Computed values

L11 PdAg (space group R-3m, no. 166), point defect Cu$_{Pd}$, 1 in 16
functional: PET-MAD-S 1.6 (machine-learned potential)
ΔE$_{sub}$: 0.14 eV

MgCo$_{6}$P$_{4}$ (space group P-6m2, no. 187), point defect S$_{P}$ (9-fold site), 1 in 12
functional: PET-MAD-S 1.6 (machine-learned potential)
ΔE$_{sub}$: 1.40 eV

KBO2 (space group R-3c), Ge substituting for B, 1 in 12
functional: r²SCAN
ΔE$_{sub}$: 4.42 eV

CdHgTe$_{2}$ (space group P3m1, no. 156), point defect Sb$_{Hg}$, 1 in 9
functional: SevenNet-l3i5 (machine-learned potential)
ΔE$_{sub}$: 0.83 eV

ScRhAu$_{2}$ (space group P4/mmm, no. 123), point defect Hf$_{Sc}$, 1 in 8
functional: r²SCAN
ΔE$_{sub}$: 0.67 eV

Be$_{2}$CuGaS$_{4}$ (space group I-42m, no. 121), point defect Si$_{Ga}$, 1 in 4
functional: HSE06
remark: doubtful: it includes the strain energy of another functional's geometry
ΔE$_{sub}$: 2.78 eV

Y$_{5}$Hf$_{3}$As$_{8}$ (space group R-3m, no. 166), point defect Sb$_{As}$ (next to 3 Hf and 3 Y), 1 in 16
functional: PBEsol
ΔE$_{sub}$: 1.10 eV

Ga$_{7}$P$_{4}$Sb$_{3}$ (space group Cm, no. 8), point defect As$_{Sb}$ (site 1 of 3), 1 in 9
functional: LDA
remark: doubtful: it includes the strain energy of another functional's geometry
ΔE$_{sub}$: -0.63 eV

NbPt$_{3}$ (space group P2$_{1}$/m, no. 11), point defect Cd$_{Nb}$ (site 2 of 2), 1 in 8
functional: PET-OMat-S (machine-learned potential)
ΔE$_{sub}$: 1.76 eV

ZrGaAl2 (space group I4/mmm), Sn substituting for Ga, 1 in 9
functional: HSE06
ΔE$_{sub}$: 0.47 eV

Cu3PS4 (space group Pmn21), Mn substituting for Cu (site 1 of 2), 1 in 12
functional: r2SCAN+rVV10
ΔE$_{sub}$: -0.01 eV

TiTa$_{2}$ (space group I4/mmm, no. 139), point defect Hf$_{Ta}$, 1 in 18
functional: LDA
remark: doubtful: it includes the strain energy of another functional's geometry
ΔE$_{sub}$: 0.17 eV

NiAl3 (space group Pnma), Pb substituting for Al (3-fold site), 1 in 24
functional: LDA
remark: doubtful: it includes the strain energy of another functional's geometry
ΔE$_{sub}$: 2.11 eV

ZrPdAs (space group P31m, no. 157), point defect Ti$_{Zr}$, 1 in 9
functional: PBEsol
ΔE$_{sub}$: 0.66 eV

Ga2SeTe2 (space group Cc), Cl substituting for Se, 1 in 6
functional: PBEsol+D3
remark: doubtful: it includes the strain energy of another functional's geometry
ΔE$_{sub}$: -0.08 eV

K5AuBi2 (space group R-3m), Rb substituting for K (next to 6 Bi and 8 K), 1 in 20
functional: PBEsol
ΔE$_{sub}$: 0.00 eV

Zr$_{4}$WZn$_{3}$ (space group P4/mmm, no. 123), point defect Al$_{Zn}$ (next to 1 W, 5 Zn and 8 Zr), 1 in 12
functional: PBEsol
ΔE$_{sub}$: -0.37 eV

A15 Nb$_{3}$Ir, point defect Ga$_{Ir}$, 1 in 8
functional: HSE06
ΔE$_{sub}$: 1.40 eV

Hf$_{5}$Te$_{4}$ (space group I4/m, no. 87), point defect Re$_{Hf}$ (12-fold site), 1 in 15
functional: PBEsol
ΔE$_{sub}$: 1.09 eV

LiFeC2O6 (space group R-3), S substituting for O, 1 in 24
functional: HSE06
remark: not the ground state; doubtful: it includes the strain energy of another functional's geometry
ΔE$_{sub}$: 3.71 eV

Hf$_{2}$Zr$_{4}$CN$_{5}$ (space group Pmmm, no. 47), point defect As$_{N}$ (site 1 of 3), 1 in 20
functional: r²SCAN
remark: doubtful
ΔE$_{sub}$: 4.68 eV

VSiSb (space group P4/nmm, no. 129), point defect Zr$_{V}$, 1 in 8
functional: optB86b-vdW
remark: doubtful: it includes the strain energy of another functional's geometry
ΔE$_{sub}$: -0.42 eV

ZnWO4 (space group P2/c), Si substituting for Zn, 1 in 4
functional: r²SCAN
ΔE$_{sub}$: 0.45 eV

Cu$_{5}$In (space group P-62m, no. 189), point defect Sn$_{In}$, 1 in 6
functional: HSE06
ΔE$_{sub}$: 0.07 eV

orthorhombic ZnSiN2 (space group Pna21), Sb substituting for N (site 2 of 2), 1 in 16
functional: vdW-DF-cx
remark: doubtful: it includes the strain energy of another functional's geometry
ΔE$_{sub}$: 7.33 eV

YAl$_{6}$ (space group P4/nbm, no. 125), point defect Sr$_{Y}$, 1 in 4
functional: r2SCAN+D3(BJ)
remark: doubtful: it includes the strain energy of another functional's geometry
ΔE$_{sub}$: 1.06 eV

NaScIn$_{2}$Cl$_{6}$ (space group R3, no. 146), point defect Te$_{Cl}$ (next to 1 Na and 1 Sc), 1 in 18
functional: LDA
remark: doubtful: it includes the strain energy of another functional's geometry
ΔE$_{sub}$: 2.61 eV

rutile germanium dioxide (space group P4$_{2}$/mnm, no. 136), point defect Nb$_{Ge}$, 1 in 8
functional: optB86b-vdW
remark: doubtful: it includes the strain energy of another functional's geometry
ΔE$_{sub}$: -2.02 eV

MgCd$_{2}$Zn$_{3}$O$_{6}$ (space group Pm, no. 6), point defect Cu$_{Cd}$ (site 1 of 2), 1 in 4
functional: MACE-MPA-0+D3(BJ) (machine-learned potential)
ΔE$_{sub}$: 1.32 eV

Sc$_{5}$Pt$_{4}$Sn (space group P4/mmm, no. 123), point defect Zr$_{Sc}$ (site 3 of 3), 1 in 20
functional: OFR2
remark: doubtful: it includes the strain energy of another functional's geometry
ΔE$_{sub}$: 0.54 eV

ThIn$_{2}$PbTe$_{4}$ (space group P2/m, no. 10), point defect Cd$_{In}$ (site 1 of 2), 1 in 8
functional: MACE-MPA-0 (machine-learned potential)
ΔE$_{sub}$: 0.55 eV

LiAuP$_{2}$ (space group Cc, no. 9), point defect Pd$_{Au}$, 1 in 10
functional: AM05
remark: doubtful: it includes the strain energy of another functional's geometry
ΔE$_{sub}$: 0.11 eV